Computed values

formula	symmetry	theory	minimum V–O interatomic distance [Å]	minimum V–F interatomic distance [Å]
V3O4F2	P-1, no. 2	r2SCAN+U	1.75	2.00